At the MACE-MPA-0 (machine-learned potential) level, GaInP2(11-20) in P3m1, No. 156 (4.0 Å film) shows a γ_surf of 0.48 J/m2.
According to DFT-PBE, Al2Pd(111) in Fm-3m, No. 225 (13.7 Å film) has a γ_surf of 1.10 J/m2.
According to MACE-MPA-0 (machine-learned potential), Ge3PdPt5(010) in Amm2, No. 38 (17.3 Å film) has a γ_surf of 1.22 J/m2.
According to SevenNet-l3i5 (machine-learned potential), CaO2Pb(100) in Pmma, No. 51 (7.4 Å film) has a γ_surf of 0.32 J/m2.
According to RPBE, the (111) surface of NbCd3 in Pm-3m (12.2 Å film) (remark: doubtful: it includes the strain energy of another functional's geometry) has a γ_surf of 1.10 J/m2.
At the BLYP level, AsBiO4(001) in I41/a, No. 88 (5.8 Å film) (remark: doubtful: it includes the strain energy of another functional's geometry) shows a γ_surf of 0.27 J/m2.
According to DFT-PBE, AsNbPTa(010) in Imm2, No. 44 (10.2 Å film) (remark: doubtful: it includes the strain energy of another functional's geometry) has a γ_surf of 2.48 J/m2.
At the SevenNet-0 (machine-learned potential) level, Cu(111) (8.4 Å film) shows a γ_surf of 1.30 J/m2. As measured, Cu (Fm-3m) has a mean surface energy of 1.78 J/m².